Simulation summary

According to HSE12s, a (10-10) surface slab of Sc3Ga intermetallic (about 11 Å thick, with Ti for the outermost Sc) (remark: doubtful) has a work function of 3.37 eV.